Simulation summary

| Formula | System | Theory | min. nonbonded d(Si···S), Si in adsorbate, S in surface [Å] | Largest change in Si-Cl bond length on adsorption [Å] | Largest change in Si-H bond length on adsorption [Å] |
|---|---|---|---|---|---|
| freestanding MoS2 monolayer with adsorbed SiH2Cl2 | coverage 0.72 per nm², intact | r²SCAN+rVV10 | 3.68 | 0.002 | 0.001 |